Zr₃NbC (C2/m, #12) by r²SCAN with the coupling to phonons => Sommerfeld constant from r2SCAN with any spin-orbit coupling correction included 9.63 mJ/(mol K²)
Cs₃HgI₅ (Pbca, #61) by HSE06 => calculated direct band gap 3.06 eV, calculated band gap including spin-orbit coupling 2.81 eV
Ni₄GaGe₃ (Pmc2₁, #26) by r²SCAN+rVV10 => density ρ 8.28 g cm⁻³, energy above the convex hull of competing phases 21 meV/atom, cohesive energy (E_coh) 4.65 eV/atom, electronic density of states at the Fermi level N(E_F) 0.40 per eV per atom
Sm₂Ge₂O₇ (C2/m, #12) by r2SCAN => mean atomic volume 14.8 A^3/atom